crystal  case  functional  remark  result
HfCp(NMe2)3 adsorbed on α-cristobalite SiO2(101) with 2.4 OSiMe3 and 2.4 OH per nm²  molecular adsorption, coverage 0.61 nm⁻²  r2SCAN+rVV10  distant slab atoms move, so it may depend on the cell's size; one of several forms of this termination  E_def,surf 0.07 eV; E_def(adsorbate) 0.03 eV; ΔE_int of the deformed adsorbate and slab -0.86 eV; nonlocal vdW term of the adsorption energy -0.66 eV
SiMe3(OH) adsorbed on bare anatase TiO2(101)  molecular adsorption, coverage 0.86 nm⁻²  r2SCAN+rVV10  -  E_def,surf 0.24 eV; E_def(adsorbate) 0.08 eV; ΔE_int of the deformed adsorbate and slab -1.66 eV; nonlocal vdW term of the adsorption energy -0.36 eV
HCHO adsorbed on clean Si(100)-(2×2), primitive cell, buckled dimers  molecular adsorption, coverage 0.85 nm⁻²  r2SCAN+rVV10  -  E_def,surf 0.35 eV; E_def(adsorbate) 2.58 eV; ΔE_int of the deformed adsorbate and slab -5.61 eV; nonlocal vdW term of the adsorption energy -0.13 eV; change in vibrational zero-point energy (ZPE) due to adsorption 0.11 eV; highest harmonic wavenumber of the adsorbate 3085 cm⁻¹
BuOH adsorbed on amorphous Si2N2O with 1.7 NH2, 3.4 OH and 3.4 NH per nm²  molecular adsorption, coverage 0.85 nm⁻²  r2SCAN+rVV10  one small patch, and a learned potential made the glass; the surface is metastable, as it has a lower form  E_def,surf 0.18 eV; E_def(adsorbate) 0.05 eV; ΔE_int of the deformed adsorbate and slab -1.36 eV; nonlocal vdW term of the adsorption energy -0.30 eV